Computed values

Q: What does r2SCAN give for SiC2 (P-3m1) (+1% biaxial strain in the (0001) plane)?
A: The strain-induced change in total energy is 3.086 meV atom⁻¹ and the direction-averaged in-plane stress σ_ip (positive for tension) is 5.725 GPa.